First-principles data

An O atom (bonded to 2 In and 1 Zn at 1.96 to 2.07 Å) in amorphous InGaZnO4 of low density (5.53 g/cm³) (defect-free, quenched sample 7) was studied in r²SCAN (remark: such values missed their lab check; a learned potential made the glass), where its ¹⁷O quadrupole coupling constant (C_Q) equals -3.44 MHz and its EFG tensor asymmetry equals 0.77.